Crystal  Case  Functional  Remark  Energy change from the stoichiometric interface (relative to F2 at 0 K, uncorrected) [eV per F added]
MFM capacitor at V = 0 (film: Pca21 Hf0.5Zr0.5O2 (001), both electrodes: TaN (111) with Ta termination)  8-cation-layer single-domain film, chemically ordered alloy, rock-salt TaN electrodes strained to match it, abrupt interfaces, polarization relative to cubic fluorite, F-enriched top interface (1/2 atom added per outermost cation), polarized toward the top electrode  PBEsol with a finer k-mesh on r2SCAN+rVV10 geometries  not checked against measurements; an electrode reconstructed; an electrode reconstructed in the reference capacitor; includes any change in the interface's reconstruction  -3.94